r²SCAN predicts that Mg6AlS8 in Fm-3m has a PDOS(E_F) of aluminum 3p orbitals per eV per atom of Al of 0.075 and a PDOS(E_F) of sulfur 3p orbitals per eV per atom of S of 0.97.
r2SCAN+rVV10 predicts that C21H16O in P-1 has an electron m* at 27° relative to [111] of 2.9 mₑ, an electron m* at 13° relative to [11−1] of 6.1 mₑ and an electron m* at 15° relative to [1−10] of 22 mₑ.
r²SCAN predicts that Pd7Bi3 in C2/m has a reflectance at 450 nm of 60 %, a reflectance at 550 nm of 61 %, a reflectance at 633 nm of 63 % and a reflectance at 650 nm of 63 %.
r²SCAN gives Zr2GaSi in #11 a density of states at the Fermi level of 0.40 per eV per atom.